First-principles data

Crystal & Space group & Case & lab value & Functional & Result \\
\hline
Na2Ag2SeTe & P4mm, tetragonal & - & - & PBE+D3 & Voigt–Reuss–Hill shear modulus 16.75 GPa; Young's modulus (Voigt–Reuss–Hill average) 43.85 GPa; elastic stiffness c11 66.09 GPa; elastic stiffness c12 17.19 GPa; elastic stiffness c13 29.31 GPa \\
wurtzite BAs & P63mc & - & BAs (F-43m): smallest direct gap = 4.12 eV (298 K, ellipsometry) & MS2 & calculated smallest direct gap 2.712 eV \\
filled skutterudite CaFe4Sb12 & - & - & - & GGA-PBEsol & formation energy from the elements -0.22 eV atom⁻¹ \\
Mn3Fe3Ga2 intermetallic & C2/m, monoclinic & +2.4% biaxial strain in the (010) plane & - & r²SCAN & average DOS within approximately ±0.2 eV of the Fermi level 0.537 states/eV per atom; spin polarization near the Fermi level -11.52 %; max. atomic spin moment m_s 2.869 μ_B \\